Sn on In's site in AgZnInSe3 (Cm) (in the growth that favours it most) was studied in r²SCAN+rVV10 with HSE06 band edges, where its formation energy at the VBM for charge state +1 equals -0.01 eV, its formation energy at the VBM for charge state 0 equals 0.93 eV and its formation energy at the VBM for charge state -1 equals 2.14 eV.
A (001) slab of YPdGa (Pnma, orthorhombic) (Y-terminated, with Pd beneath) was studied in r2SCAN meta-GGA, where its direction-averaged surface stress (tensile positive) equals 1.6 N/m.
Within r²SCAN with HSE06 band edges, the Vac_V defect in Ta9VO25 (I-4, tetragonal) (remark: further charges may be stable) is found to have an unpaired electron number in the q = +3 state of 0.00, an unpaired electron number in the q = +2 state of 1, an unpaired electron number in the q = -1 state of 2 and an unpaired electron number in the q = -5 state of 0.00.
Within r²SCAN+rVV10 with HSE06 band edges, the Sb_Se defect in Nb2Se9 (P-1, triclinic) (site multiplicity 2, Wyckoff letter i, coordinates 0.08, 0.84, 0.17) (remark: further charges may be stable) is found to have a PL band width W(300 K) for electron capture by the 0 state of 0.29 eV.